{"formula": "Ru3WNbV", "sg": "P4mm", "xc": "DFT (PBEsol)", "density of states within about 0.2 eV of the Fermi level [states/eV per atom]": 0.976}
{"formula": "MoCrAs2", "sg": "Pmc2_1", "case": "at p = 12 GPa", "xc": "r²SCAN-L", "density of states within about 0.2 eV of the Fermi level [states/eV per atom]": 0.728}
{"formula": "Pd2GdSi2", "sg": "I4/mmm", "case": "-3% uniaxial strain parallel to [001]", "xc": "PBEsol+SOC", "density of states within about 0.2 eV of the Fermi level [states/eV per atom]": 0.496, "largest spin moment on one atom [μB]": 6.761, "largest orbital moment on one atom, in size [μB]": 0.044}
{"formula": "ordered Sn0.5Ge0.2Si0.3", "sg": "R3m", "xc": "rSCAN", "density of states within about 0.2 eV of the Fermi level [states/eV per atom]": 0.069}
{"formula": "Ga4NiCo2Y", "sg": "R-3m", "xc": "r2SCAN meta-GGA", "density of states within about 0.2 eV of the Fermi level [states/eV per atom]": 0.521}
{"formula": "Zn3Pt4Ag", "sg": "I4/mmm", "xc": "HLE17", "density of states within about 0.2 eV of the Fermi level [states/eV per atom]": 0.242}
{"formula": "ordered In0.5Ga1.5AsBi", "sg": "Pmm2", "xc": "SCAN", "density of states within about 0.2 eV of the Fermi level [states/eV per atom]": 0.053}
{"formula": "CuAuPtSc", "sg": "Pmmm", "case": "ε_biax = +2.25% in the (001) plane", "xc": "DFT-LDA", "density of states within about 0.2 eV of the Fermi level [states/eV per atom]": 0.641, "mean Fermi velocity [10⁵ m/s]": 3.936}
{"formula": "ordered CuSn0.5Si0.5P2", "sg": "I-4", "xc": "MS0", "density of states within about 0.2 eV of the Fermi level [states/eV per atom]": 0.496}
{"formula": "AuNi4Tb", "sg": "F-43m", "xc": "PBEsol+SOC", "density of states within about 0.2 eV of the Fermi level [states/eV per atom]": 1.560, "largest spin moment on one atom [μB]": 5.842, "largest orbital moment on one atom, in size [μB]": 1.179}
{"formula": "2H-TaS2", "sg": "P63/mmc", "case": "+2.4% uniaxial strain along [1-100], other dimensions held", "xc": "HSEsol+SOC", "density of states within about 0.2 eV of the Fermi level [states/eV per atom]": 0.521}
{"formula": "TaCr2BC", "sg": "Pmc21", "xc": "MN15-L", "density of states within about 0.2 eV of the Fermi level [states/eV per atom]": 0.727}
{"formula": "AlGa3NSb3", "sg": "R3m", "xc": "DFT (PBEsol)", "density of states within about 0.2 eV of the Fermi level [states/eV per atom]": 0.179}
{"formula": "Ti4CrMoNi2", "sg": "P4/mmm", "xc": "r2SCAN meta-GGA", "remark": "doubtful: the cells may be in different spin or electronic states, so their differences needn't come from the stated change", "density of states within about 0.2 eV of the Fermi level [states/eV per atom]": 0.877, "shear modulus (Hill average) [GPa]": 56.84, "Young's modulus (Hill average) [GPa]": 153.6, "elastic constant C11 [GPa]": 255.2, "elastic constant C12 [GPa]": 158.8, "elastic constant C13 [GPa]": 109.2}
{"formula": "Ru8V", "sg": "I4/mmm", "xc": "r2SCAN meta-GGA", "density of states within about 0.2 eV of the Fermi level [states/eV per atom]": 1.134}
{"formula": "TiNb2", "sg": "Cmcm", "xc": "r²SCAN+SOC", "density of states within about 0.2 eV of the Fermi level [states/eV per atom]": 1.398}
{"formula": "NiCo2PtGe4", "sg": "Pm", "xc": "r²SCAN+rVV10", "density of states within about 0.2 eV of the Fermi level [states/eV per atom]": 0.260}
{"formula": "PbGaNb6", "sg": "Pm-3", "xc": "r2SCAN meta-GGA", "density of states within about 0.2 eV of the Fermi level [states/eV per atom]": 1.416}
{"formula": "In4Y", "sg": "P2_1/m", "xc": "r2SCAN meta-GGA", "density of states within about 0.2 eV of the Fermi level [states/eV per atom]": 0.382}
{"formula": "CuAl2-type In2Ag", "case": "+0.75% uniaxial strain parallel to [001]", "xc": "r2SCAN meta-GGA", "density of states within about 0.2 eV of the Fermi level [states/eV per atom]": 0.377}
{"formula": "Al2NiRu", "sg": "P4/mmm", "case": "ε_biax = +1% in the (100) plane", "xc": "DFT (PBEsol)", "density of states within about 0.2 eV of the Fermi level [states/eV per atom]": 0.257, "mean Fermi velocity [10⁵ m/s]": 5.805, "energy relative to the unstrained cell [meV/atom]": 2.958, "mean in-plane stress, positive in tension [GPa]": 3.849}
{"formula": "In2Hf2C", "sg": "R-3m", "case": "ε_biax = -1.5% in the (0001) plane", "xc": "HSE12s", "density of states within about 0.2 eV of the Fermi level [states/eV per atom]": 0.323}
{"formula": "Ga2Ni4YLa", "sg": "P-6m2", "case": "ε_biax = +2.4% in the (0001) plane", "xc": "HLE17", "density of states within about 0.2 eV of the Fermi level [states/eV per atom]": 0.714}
{"formula": "NiCuGaAl", "sg": "F-43m", "xc": "SCAN", "density of states within about 0.2 eV of the Fermi level [states/eV per atom]": 0.217, "mean Fermi velocity [10⁵ m/s]": 10.98}
{"formula": "ordered Ta0.5Nb0.5Co2Al", "sg": "P4/mmm", "xc": "DFT (PBEsol)", "density of states within about 0.2 eV of the Fermi level [states/eV per atom]": 0.414, "largest spin moment on one atom [μB]": 0.984, "magnetocrystalline anisotropy (positive for an easy axis) [meV/atom]": 0.016, "magnetocrystalline anisotropy per volume (positive for an easy axis) [MJ/m³]": 0.204, "orbital moment of the most magnetic element [μB]": 0.044}
{"formula": "PbMgBa6O2", "sg": "Fm-3m", "case": "+2% (001) biaxial strain, out-of-plane dimension fixed", "xc": "DFT-LDA", "density of states within about 0.2 eV of the Fermi level [states/eV per atom]": 0.959, "energy relative to the unstrained cell [meV/atom]": 6.700, "mean in-plane stress, positive in tension [GPa]": 1.607}
{"formula": "MgLaNi", "sg": "C2/m", "case": "at 2 GPa", "xc": "DFT (PBEsol)", "density of states within about 0.2 eV of the Fermi level [states/eV per atom]": 0.784}
{"formula": "YZr2Se4", "sg": "P2/m", "xc": "MGGAC", "density of states within about 0.2 eV of the Fermi level [states/eV per atom]": 0.534}
{"formula": "L12 SnNi3", "xc": "HSE06 hybrid DFT", "remark": "doubtful: the average over energy may be far from the value at the Fermi level itself, and can even change the other way", "density of states within about 0.2 eV of the Fermi level [states/eV per atom]": 0.364}
{"formula": "Al2Ga2Lu", "sg": "I4/mmm", "xc": "HSE06 hybrid DFT", "density of states within about 0.2 eV of the Fermi level [states/eV per atom]": 0.287}
{"formula": "Mo2Zr2CN3", "sg": "Imm2", "xc": "r2SCAN meta-GGA", "density of states within about 0.2 eV of the Fermi level [states/eV per atom]": 0.415}
{"formula": "RuNb3Zr", "sg": "R3m", "xc": "HSE06 hybrid DFT", "density of states within about 0.2 eV of the Fermi level [states/eV per atom]": 0.760}